First-principles data

PBEsol gives the (111) surface of Cs2SeBr6 [Fm-3m] (12.3 Å film) an E_vac − E_VBM of 6.16 eV. PBEsol predicts that a neutral O vacancy (V_{O}) in silica (SiO2) [I41/amd, tetragonal] (30-atom simulation cell) has an average outward displacement of the defect's nearest neighbors of -0.059 Å and a maximum displacement of a host atom from its unrelaxed position of 0.093 Å. PBE gives CdZnTe2 [R3m, rhombohedral] a mean atomic volume of 32.8 Å^3/atom. rVV10 gives a (010) surface slab of TiPtSi2 (thickness: approx. 11 Å, indexing: ordered cell, substitution: Al for outermost Si) a theoretical band gap of 0.00 eV.